Ba2AgIn3Sn4 intermetallic in P-4m2, No. 115 | r2SCAN | atomic volume: 30.4 Å3/atom
Fe3P6O20 in C2221, No. 20 | r²SCAN+U | atomic volume: 14.2 Å3/atom